## cubic SiC (3C, F-43m) with 6.25% of the silicon atoms replaced by vanadium (3.0×10²¹ cm⁻³), ordered neutral dopants, r2SCAN lattice parameters of the pristine host, site symmetry -42m, spin-orbit coupling neglected
TASK on r²SCAN geometries results
remark: not checked against measurements; another form is close in energy, and other methods may prefer it
V character of the CBM: 14 %
exchange splitting of the conduction band minimum (minority minus majority spin): 0.075 eV